Calculated properties

[vdW-DF-C09] W3Ta (010) (space group Cmmm, #65), 9.0 Å thick layer (remark: doubtful: it includes the strain energy of another functional's geometry): surface energy = 3.69 J/m²
[MACE-MPA-0 (machine-learned potential)] Ga5P2As3 (space group Imm2), (100) surface, 3.9 Å film: surface energy = 0.57 J/m²
[MEAM (force field)] Ni2Cu5 (space group C2/m), (100) surface, 4.1 Å film: surface energy = 1.42 J/m²
[DFT-PBEsol] monoclinic hafnium oxide (001) (space group P21/c, #14), 5.2 Å thick layer: surface energy = 1.45 J/m²
[DFT-PBE] Ti2ZrN3 (10-10) (space group P-3m1, #164), 10.7 Å thick layer: surface energy = 2.47 J/m²
[PET-OMAD-S (machine-learned potential)] PbAuNa (110) (space group Fmmm, #69), 4.9 Å thick layer: surface energy = 0.49 J/m²
[SevenNet-l3i5 (machine-learned potential)] lithium metagermanate (100) (space group Cmc21, #36), 14.4 Å thick layer: surface energy = 0.56 J/m²
[DFT-PBE] AuCu3OS (space group R3m), (11-20) surface, 6.6 Å film: surface energy = 0.40 J/m²
[DFT (LDA)] zirconium monogermanide (001) (space group Fm-3m, #225), 10.8 Å thick layer (remark: doubtful: it includes the strain energy of another functional's geometry): surface energy = 1.17 J/m²
[DFT-PBEsol] MgNi (110) (space group Pm-3m, #221), 8.5 Å thick layer: surface energy = 1.30 J/m²
[PW91] HfLi2N2 (10-11) (space group P-3m1, #164), 5.0 Å thick layer: surface energy = 1.36 J/m²
[r²SCAN+D4] MgO (space group Fm-3m), (110) surface, 6.0 Å film (remark: doubtful: it includes the strain energy of another functional's geometry): surface energy = 2.59 J/m²; vs observed: MgO (Fm-3m): mean surface energy 1 J/m² (298 K, in vacuum or inert gas)